| formula | symmetry | case | theory | result |
|---|---|---|---|---|
| CrNi6Sb | P4/mmm | - | DFT-r2SCAN | lattice constant a 3.622 Å; lattice constant c 7.179 Å |
| BCuSSe | Cc, #9 | As replacing S (As_S), substitution level 1/10 | DFT-r2SCAN | lattice constant a 7.291 Å; lattice constant b 7.296 Å; lattice constant c 5.881 Å; mean distance from the doped site to its 2 nearest neighbours 2.048 Å; change in volume per atom 0.909 % |